Simulation summary

Compound	Space group	Case	Theory	Remark	⁹¹Zr anisotropic hyperfine coupling constant b (A∥ = a + 2b) [MHz]
monoclinic zirconium dioxide	#14	Al_Zr–Al_Zr pair, charge -1, spin 1/2, about C1 symmetry, nucleus: Zr with 7 O at 2.09 to 2.25 Å, 4.0 Å from the atom with the most spin	r2SCAN on HSE06 geometries	this charge is never the stable one; the isotropic part lacks core polarization; in a test radical the isotropic part was over 25% off the all-electron value	-0.81